DFT results

B1 SiC by PET-OMAD-S (machine-learned potential) => energy relative to the R3m structure 657.8 meV/atom